crystal, symmetry, case, method, remark, result, expt.
monoclinic Ni2Pt3Co, C2/m, -, PBEsol, -, longitudinal sound speed in the polycrystalline material 4.925 km s⁻¹; transverse wave speed c_T in a polycrystalline solid 2.565 km s⁻¹; Debye temperature derived from elastic moduli 364.2 K, -
Tl2ReCl2Br4, C2/m, "(001) surface, 11.8 Å film", SCAN+rVV10, not the ground state, magnetic moment 0.3 μ_B/atom, -
Y2RuCo, -, "(110) film, about 7 Å thick, with Fe for the outermost Co", PBEsol+DMFT, -, largest screened d-shell local moment in the paramagnetic phase 2.408 Bohr magnetons; maximum instantaneous local moment of a d shell 2.609 Bohr magnetons, -
CaZn6Ge2, P4/mmm, -, PBEsol, -, atomic volume 17 A^3/atom, -
hexagonal Bi2Ti6P, P-62m, "(10-10) surface, 12.5 Å film", HSEsol+SOC, -, vacuum work function 4.0 eV, -
tetragonal NiRu2GeSi2, P4/mmm, "(110) surface, 6.3 Å film", PBEsol, -, γ_surf 1.3 J/m², -
cubic GaZnSc2, Fm-3m, -, HSE06, -, calculated band gap 0.0 eV, -
rhombohedral lead hafnate, R-3c, -, HSE06, -, energy at which optical absorption first reaches 10 per micrometre 4.449 eV; reflectivity R(λ = 589 nm) 15.65 %; refractive index n (λ = 589 nm) 2.309; absorption index k at 589 nm 0.000; refractive index n (λ = 193 nm) 3.040; absorption index k at 193 nm 1.217, -
epsilon-molybdenum trioxide, -, -, HISS, -, calculated width of the largest electronic gap close to E_F 3.906 eV; calculated occupied-unoccupied gap 3.906 eV, "MoO3 (α, orthorhombic, Pnma): optical gap = 3.1 eV (powder, 298 K, approximate, UV-Vis diffuse reflectance)"
V3Ru2Ga2, R-3m, "(10-11) surface, 10.7 Å film", LDA, -, "near-Fermi-level density of states (DOS, window half-width ≈ 0.2 eV) 0.811 states/eV per atom", -
cubic PtSrBa, F-43m, "substitutional Au on the Pt site, 1 in 8", r²SCAN+rVV10, doubtful, net spin magnetic moment per cell 0.500 Bohr magnetons; maximum local spin moment 0.047 Bohr magnetons, -
NbPd14Au, P4/mmm, "neutral Au-on-Pd antisite (site 2 of 5), 32-atom cell", HSE06, -, "near-Fermi-level density of states (DOS, window half-width ≈ 0.4 eV) 0.655 states/eV per atom", -
rhombohedral Al5In3PAs7, R3m, "neutral missing As atom (site 1 of 7), 48-atom cell", r²SCAN, -, average outward breathing displacement of the defect's nearest neighbours -0.207 Å; largest atomic shift in the host crystal 0.454 Å, -
YMnPt6, P4/mmm, "Fe substituting for Pt (next to 8 Pt and 4 Y), 1 in 24", PBEsol+DMFT, -, largest screened d-shell local moment in the paramagnetic phase 4.071 Bohr magnetons; maximum instantaneous local moment of a d shell 4.160 Bohr magnetons, -
SrCu2O2, I41/amd, "B substituting for Cu, 1 in 12", WC, -, calculated width of the largest electronic gap close to E_F 1.074 eV; calculated occupied-unoccupied gap 1.074 eV, "undoped SrCu2O2 (tetragonal, I41/amd): band gap = 3.3 eV (direct)"
In2SnO5, Cmcm, "Ga substituting for In, 1 in 8", r²SCAN, -, energy of substitution -0.3 eV, -
NaCoF3, Pnma, "(100) surface, 8.4 Å film", PBEsol, not the ground state, ionization potential (IP) 4.9 eV, -
cubic InSrBa, F-43m, "(110) surface, 5.8 Å film", HSE06, -, vacuum work function 2.5 eV, -
orthorhombic FeLaSi2, Cmcm, "(100) surface, 4.1 Å film", PBEsol, -, vacuum work function 3.5 eV, -
orthorhombic SnWS3Se, Imm2, "(110) surface, 15.3 Å film", HSE06, -, "near-Fermi-level density of states (DOS, window half-width ≈ 0.2 eV) 0.178 states/eV per atom", -
GaAl2N2As, P3m1, "neutral As vacancy (site 1 of 2), 48-atom cell, from the pure elements", PET-OMat-S (machine-learned potential), -, E_form -1.0 eV, -
monoclinic niobium(III) oxide, C2/c, -, r²SCAN+SOC, -, "near-Fermi-level density of states (DOS, window half-width ≈ 0.4 eV) 0.243 states/eV per atom", -
orthorhombic CdNa2Br2Cl2, Cmmm, -, DD-r²SCANH, -, calculated band gap 6.0 eV, -
monoclinic GaAlHf4N2, P2/m, -, r²SCAN, -, "near-Fermi-level density of states (DOS, window half-width ≈ 0.4 eV) 0.319 states/eV per atom; mixing energy relative to Hf2GaN and Hf2AlN in the R-3m structure 5.200 meV atom⁻¹", -